DFT results

r²SCAN+rVV10 run on In2GaBi (space group P2_1/m, No. 11) finished: per-atom electron population of the occupied In(5s) states = 1.2, occupied In 5s band center relative to the Fermi level = -4.95 eV, per-atom electron population of the occupied In(5p) states = 1.8, occupied In 5p band center relative to the Fermi level = -3.52 eV, per-atom electron population of the occupied Ga(4s) states = 1.3, occupied Ga 4s band center relative to the Fermi level = -5.69 eV
r²SCAN run on LaRuGa5 (space group P4/mmm) finished: per-atom electron population of the occupied La(5d) states = 2.6, occupied La 5d band center relative to the Fermi level = -2.55 eV, per-atom electron population of the occupied La(4f) states = 0.2, occupied La 4f band center relative to the Fermi level = -1.49 eV, per-atom electron population of the occupied Ru(4d) states = 7.5, occupied Ru 4d band center relative to the Fermi level = -2.21 eV
r²SCAN run on Li4Sc3PuSe8 (space group R-3m, No. 166) finished: per-atom electron population of the occupied Sc(3d) states = 1.6, per-atom electron population of the occupied Pu(6d) states = 2.2, per-atom electron population of the occupied Pu(5f) states = 5.3, occupied Pu 5f band center relative to the valence band maximum = -0.72 eV, per-atom electron population of the occupied Se(4p) states = 4.8, occupied Se 4p band center relative to the valence band maximum = -2.94 eV
r²SCAN run on Ba2Mg3ZnSn4 (space group P-4m2, No. 115) finished: per-atom electron population of the occupied Ba(5p) states = 6.0, occupied Ba 5p band center relative to the Fermi level = -14.05 eV, per-atom electron population of the occupied Zn(3d) states = 10, occupied Zn 3d band center relative to the Fermi level = -7.42 eV, per-atom electron population of the occupied Sn(5s) states = 1.7, occupied Sn 5s band center relative to the Fermi level = -7.29 eV
r²SCAN+rVV10 run on Cs4(SH)2Se (space group I4/mmm, No. 139) finished: per-atom electron population of the occupied S(3p) states = 5.0, occupied S 3p band center relative to the valence band maximum = -1.96 eV
r²SCAN run on Au3GeP7 (space group P21/m) finished: per-atom electron population of the occupied Au(5d) states = 9.6, occupied Au 5d band center relative to the Fermi level = -5.15 eV, per-atom electron population of the occupied Ge(4s) states = 1.5, occupied Ge 4s band center relative to the Fermi level = -9.20 eV, per-atom electron population of the occupied Ge(4p) states = 2.6, occupied Ge 4p band center relative to the Fermi level = -4.78 eV
r²SCAN run on Mg6Ir5In (space group Cmmm, No. 65) finished: per-atom electron population of the occupied Ir(5d) states = 8.6, occupied Ir 5d band center relative to the Fermi level = -2.05 eV, per-atom electron population of the occupied In(5s) states = 1.4, occupied In 5s band center relative to the Fermi level = -6.55 eV, per-atom electron population of the occupied In(5p) states = 2.9, occupied In 5p band center relative to the Fermi level = -3.37 eV
r²SCAN run on SrCaAg (space group C2/m) finished: per-atom electron population of the occupied Ag(4d) states = 9.9, occupied Ag 4d band center relative to the Fermi level = -4.96 eV
r²SCAN+U run on InCrAsO6 (space group P4_2nm, No. 102) finished: per-atom electron population of the occupied In(5s) states = 0.5, occupied In 5s band center relative to the valence band maximum = -5.74 eV, per-atom electron population of the occupied In(5p) states = 0.7, occupied In 5p band center relative to the valence band maximum = -4.21 eV, per-atom electron population of the occupied Cr(3d) states = 3.9, occupied Cr 3d band center relative to the valence band maximum = -3.08 eV
r²SCAN+rVV10 run on CsNaHgTe2 (space group I-4m2, No. 119) finished: per-atom electron population of the occupied Cs(5p) states = 6.0, occupied Cs 5p band center relative to the valence band maximum = -8.51 eV, per-atom electron population of the occupied Hg(5d) states = 10, occupied Hg 5d band center relative to the valence band maximum = -6.61 eV, per-atom electron population of the occupied Te(5s) states = 1.9, occupied Te 5s band center relative to the valence band maximum = -10.35 eV
r²SCAN run on MgZrNiRh (space group F-43m, No. 216) finished: per-atom electron population of the occupied Zr(4d) states = 3.2, occupied Zr 4d band center relative to the Fermi level = -2.75 eV, per-atom electron population of the occupied Ni(3d) states = 8.9, occupied Ni 3d band center relative to the Fermi level = -2.02 eV, per-atom electron population of the occupied Rh(4d) states = 8.5, occupied Rh 4d band center relative to the Fermi level = -2.94 eV
r²SCAN run on Ta3Mo4Cr (space group P4/mmm) finished: per-atom electron population of the occupied Ta(5d) states = 3.9, occupied Ta 5d band center relative to the Fermi level = -2.24 eV, per-atom electron population of the occupied Mo(4d) states = 5.3, occupied Mo 4d band center relative to the Fermi level = -2.24 eV, per-atom electron population of the occupied Cr(3d) states = 5.1, occupied Cr 3d band center relative to the Fermi level = -1.87 eV